1. isolated Al adatom on F-terminated TiN(111) (a full F monolayer in place of the next N layer): r²SCAN+rVV10 (remark: the adatom is metastable, as it's lower once it enters or rearranges the surface; an idealized termination) distance to the nearest F atom (at its lowest site) 1.86 Å, height above the clean surface's outermost atom (at its lowest site) 1.86 Å, Bader charge (at its lowest site) 1.02 e, magnitude of its Hirshfeld spin moment (at its lowest site) 0.00 μB
2. isolated Na adatom on F-passivated Si(111) with one F per top-layer Si atom: r²SCAN+rVV10 (remark: may depend on the cell and k-mesh; an idealized termination) distance to the nearest F atom (at its lowest site) 2.24 Å, height above the clean surface's outermost atom (at its lowest site) 0.92 Å, magnitude of its Hirshfeld spin moment (at its lowest site) 0.00 μB